DFT results

With HSE06, we obtain for Ge1 Ta1 Y1 in P4/nmm, #129 (lattice parameters set to YZrGe values) a theoretical band gap E<sub>g</sub> of 0.00 eV.